DFT results

Formula & Symmetry & Functional & Volume [Å3/atom] \\
\hline
Ni2InGe & Fm-3m & r2SCAN meta-GGA & 13.9 \\